According to DFT (r2SCAN), the (101) surface plane of tetragonal Zr₅Ga₃ (I4/mcm, No. 140) has a meta-GGA (r2SCAN) adsorption energy for *F of -2.965 eV. According to DFT (r2SCAN), tetragonal Nb₅Ga₃ (I4/mcm, No. 140) (remark: −2.07 eV on another face) has a meta-GGA (r2SCAN) adsorption energy for *F of -2.431 eV. At the DFT (r2SCAN) level, the (110) surface of Ti6Rh7Ga16 (Fm-3m) (slab: large) shows a meta-GGA (r2SCAN) adsorption energy for *F of -2.053 eV. According to DFT (r2SCAN), the (10-10) surface plane of hexagonal Ti₃GeN₂ (P6₃/mmc, No. 194) has a meta-GGA (r2SCAN) adsorption energy for *F of -1.99 eV. At the DFT (r2SCAN) level, the (001) surface of Ti8ON (P4/mmm) (slab: large) shows a meta-GGA (r2SCAN) adsorption energy for *F of -2.698 eV. According to DFT (r2SCAN), the (100) surface of TiIrGe (Pnma) has a meta-GGA (r2SCAN) adsorption energy for *F of -2.388 eV. According to DFT (r2SCAN), the (0001) surface plane of hexagonal UNi₆Ge₄ (P-6m2, No. 187) (slab: large) has a meta-GGA (r2SCAN) adsorption energy for *F of -2.06 eV. According to DFT (r2SCAN), the (10-10) surface plane of hexagonal Zr₅Al₃N (P6₃/mcm, No. 193) has a meta-GGA (r2SCAN) adsorption energy for *F of -2.342 eV. According to DFT (r2SCAN), the (331) surface of Hf4NiRh (F-43m) (slab: large) has a meta-GGA (r2SCAN) adsorption energy for *F of -3.068 eV. At the DFT (r2SCAN) level, hexagonal LaRu₃B₂ (P6/mmm, No. 191) (remark: −1.68 eV on another face) shows a meta-GGA (r2SCAN) adsorption energy for *F of -1.922 eV. According to DFT (r2SCAN), the (010) surface plane of orthorhombic IrCu₃ (Pnma, No. 62) has a meta-GGA (r2SCAN) adsorption energy for *F of -0.645 eV. At the DFT (r2SCAN) level, the (210) surface plane of orthorhombic HfZrSb (Pnma, No. 62) shows a meta-GGA (r2SCAN) adsorption energy for *F of -2.783 eV.